compound, symmetry, theory, volume [Å³/atom]
Ga3N2P, R3, PBEsol, 14
NaGaP, "C2/m, No. 12", PET-OMat-S (machine-learned potential), 22
LaSnSbO6, "P-31c, No. 163", MACE-MPA-0 (machine-learned potential), 15
Ga5AlP4Sb2, "P3m1, No. 156", r²SCAN0, 23